Calculated properties

crystal & case & theory & remark & shortest C–Ir bond length between adsorbate and surface [angstrom] & C–H bond distance in the adsorbate [angstrom] \\
\hline
CH2 on Ir(111) with 5.8 preadsorbed I atoms per nm² & 1.03 nm² surface supercell & rev-vdW-DF2 & an adsorbed state may be short-lived & 2.06 & 1.10 \\